Calculated properties

ordered Cd0.2Zn0.8Se0.8S0.2 in Imm2, #44 was studied in r2SCAN + SOC, where its intrinsic σ/τ at 900 K equals 0.00016 ×10¹⁸ per Ω m s.
Within r2SCAN + SOC, the scandium cobalt carbide ScCoC2 in P4/nmm, #129 (remark: The undoped crystal's own electrons and holes change the coefficient by 10 μV/K or more up to 10²⁰ per cm³ at 300 K, up to 10²¹ at 600 K and up to 10²¹ at 900 K, and the second set's often at heavier doping and lower temperature too. Those values, of which some even have their sign reversed, hang on the overlap, and on giving electrons and holes the same relaxation time. r2SCAN can close a real gap) is found to have an intrinsic σ/τ at room temperature of 160 ×10¹⁸ per Ω m s, an intrinsic σ/τ at 600 K of 160 ×10¹⁸ per Ω m s and an intrinsic σ/τ at 900 K of 170 ×10¹⁸ per Ω m s.
Within r2SCAN + SOC, the indium tin sulfide In2Sn3S7 in P21/m, #11 (remark: The undoped crystal's own electrons and holes change the coefficient by 10 μV/K or more up to 10¹⁸ per cm³ at 600 K and up to 10¹⁹ at 900 K, and the second set's often at heavier doping and lower temperature too. Those values hang on the gap, and on giving electrons and holes the same relaxation time. r2SCAN usually makes a gap too narrow. HSE06 gives these bands a gap of 1.02 eV) is found to have an intrinsic σ/τ at 600 K of 0.0094 ×10¹⁸ per Ω m s and an intrinsic σ/τ at 900 K of 0.13 ×10¹⁸ per Ω m s.
Within HSE06 + SOC, the sodium cadmium phosphide NaCd4P3 in R-3m, #166 is found to have a relaxation-time-normalized electrical conductivity of the undoped crystal parallel to the a axis at 600 K of 0.0076 ×10¹⁸ per Ω m s, a relaxation-time-normalized electrical conductivity of the undoped crystal parallel to the a axis at 900 K of 0.12 ×10¹⁸ per Ω m s, a relaxation-time-normalized electrical conductivity of the undoped crystal parallel to the c axis at 600 K of 0.0023 ×10¹⁸ per Ω m s and a relaxation-time-normalized electrical conductivity of the undoped crystal parallel to the c axis at 900 K of 0.031 ×10¹⁸ per Ω m s.
Within r2SCAN + SOC, CdSiAsP in I212121, #24 is found to have an intrinsic σ/τ at 900 K of 0.00066 ×10¹⁸ per Ω m s.
the thorium aluminum hydride Th2AlH4 in I4/mcm, #140 was studied in r2SCAN + SOC (remark: The undoped crystal's own electrons and holes change the coefficient by 10 μV/K or more up to 10²¹ per cm³ at 300 K, up to 10²¹ at 600 K and up to 10²¹ at 900 K, and the second set's often at heavier doping and lower temperature too. Those values hang on the overlap, and on giving electrons and holes the same relaxation time. r2SCAN can close a real gap. HSE06 gives these bands no gap), where its relaxation-time-normalized electrical conductivity of the undoped crystal parallel to the a axis at room temperature equals 170 ×10¹⁸ per Ω m s, its relaxation-time-normalized electrical conductivity of the undoped crystal parallel to the a axis at 600 K equals 170 ×10¹⁸ per Ω m s, its relaxation-time-normalized electrical conductivity of the undoped crystal parallel to the a axis at 900 K equals 170 ×10¹⁸ per Ω m s, its relaxation-time-normalized electrical conductivity of the undoped crystal parallel to the c axis at room temperature equals 300 ×10¹⁸ per Ω m s, its relaxation-time-normalized electrical conductivity of the undoped crystal parallel to the c axis at 600 K equals 290 ×10¹⁸ per Ω m s and its relaxation-time-normalized electrical conductivity of the undoped crystal parallel to the c axis at 900 K equals 290 ×10¹⁸ per Ω m s.
OsPS in P21/c was studied in HSE06 + SOC, where its intrinsic σ/τ at 900 K equals 0.00081 ×10¹⁸ per Ω m s.
CdGaON in Pca21, #29 was studied in r2SCAN + SOC (remark: The undoped crystal's own electrons and holes change the coefficient by 10 μV/K or more up to 10¹⁸ per cm³ at 900 K, and the second set's often at heavier doping and lower temperature too. Those values hang on the gap, and on giving electrons and holes the same relaxation time. r2SCAN usually makes a gap too narrow. HSE06 gives these bands a gap of 1.64 eV), where its relaxation-time-normalized electrical conductivity of the undoped crystal parallel to the a axis at 600 K equals 0.0016 ×10¹⁸ per Ω m s, its relaxation-time-normalized electrical conductivity of the undoped crystal parallel to the a axis at 900 K equals 0.047 ×10¹⁸ per Ω m s, its b-axis electrical conductivity per relaxation time σ/τ of the undoped material at 600 K equals 0.0013 ×10¹⁸ per Ω m s, its b-axis electrical conductivity per relaxation time σ/τ of the undoped material at 900 K equals 0.039 ×10¹⁸ per Ω m s, its relaxation-time-normalized electrical conductivity of the undoped crystal parallel to the c axis at 600 K equals 0.0015 ×10¹⁸ per Ω m s and its relaxation-time-normalized electrical conductivity of the undoped crystal parallel to the c axis at 900 K equals 0.042 ×10¹⁸ per Ω m s.